First-principles data

When a (11-20)-oriented surface of rhombohedral Au1 Pt1 [R-3m, rhombohedral] (film thickness 4.2 Å) is calculated with SevenNet-0 (machine-learned potential), the γ<sub>surf</sub> is 1.52 J m-2.
When a (10-10)-oriented surface of trigonal Cr1 Fe2 [P-3m1, trigonal] (film thickness 13.7 Å) is calculated with RPBE (remark: doubtful: it includes the strain energy of another functional's geometry), the γ<sub>surf</sub> is 2.58 J m-2.
We ran PET-MAD-S 1.6 (machine-learned potential) on a (010)-oriented surface of orthorhombic Br1 La1 Se1 [Pnma, orthorhombic] (film thickness 6.8 Å) and found that its γ<sub>surf</sub> is 0.33 J m-2.
When a (110)-oriented surface of cubic Cs1 K1 S1 [F-43m, cubic] (film thickness 8.2 Å) is calculated with DFT (r2SCAN) (remark: doubtful: it includes the strain energy of another functional's geometry), the γ<sub>surf</sub> is 0.21 J m-2.